r²SCAN+rVV10 run on amorphous HfO2 with 6.7 F per nm², ligand transfer F* + Hhfac → hfac* + HF, which hands hfac to a top Hf atom (originally bonded to 5 F and 1 O), 1.19 nm² cell (remark: one patch of a glass that a learned potential made; the surface is metastable, as it has a lower form) finished: TS Bader partial charge on the reacting Hf atom = 2.83 e, TS Bader partial charge on the reacting F atom = -0.74 e, TS Bader partial charge on the reacting H atom = 0.74 e